{"compound": "β-antimony tribromide", "method": "the Bethe-Salpeter equation (on r2SCAN's bands)", "BSE binding energy of the lowest singlet exciton [eV]": 0.622, "energy offset ΔE of the lowest optically bright exciton from the lowest singlet state [meV]": 0.000, "energy difference ΔE between the first non-dark singlet state and the lowest singlet state [meV]": 0.000, "total oscillator strength density of the lowest-lying bright exciton [per nm³]": 0.77, "polarization-maximized oscillator strength of the lowest bright excitonic transition [per nm³]": 2.3, "singlet–triplet exchange splitting of the lowest exciton [meV]": 521.0}
{"compound": "C1 Ga3 N3 Si1", "space_group": "Pmn21, #31", "method": "G0W0 with spin-orbit coupling", "theoretical energy gap [eV]": 3.79}
{"compound": "RbCdBr3", "space_group": "Pnma", "system": "(110) surface", "method": "r²SCAN", "E_surf [J/m²]": 0.17}
{"compound": "CaBi2Nb2O9", "space_group": "Cmc21", "method": "r²SCAN", "r2SCAN electronic dielectric constant": 5.45}